At the transition-state theory on HSE06-D3(BJ)//r²SCAN+rVV10 level, the reaction O-Fe(acac)2* + H2O → O-Fe(OH)(acac)* + Hacac (co-reactant's ligand exchange; following O-H* + Fe(acac)3 → O-Fe(acac)2* + Hacac; the grafted Fe is bonded to one O of the surface) on α-cristobalite SiO2(101) with single silanols (one OH per surface Si) at 4.9 per nm² (surface cell area 1.63 nm²) (remark: r2SCAN+rVV10 missed its lab check on barriers; a higher saddle may lie on the way; a lower path may exist; the products lie above the transition state) shows a log k (base 10, s⁻¹) referenced to the adsorbed state, T = 300 °C of 4.9 and a log k (base 10, s⁻¹) referenced to the adsorbed state, T = 400 °C of 6.0.